| Compound | Space group | Functional | Remark | Highest phonon wavenumber at q = 0 (without LO–TO splitting) [cm^-1] |
|---|---|---|---|---|
| Sn₃SSeTe | P3m1 | PBEsol | without LO-TO splitting | 191 |
| BeZnSe₂ | P3m1 | PBEsol | without LO-TO splitting | 507 |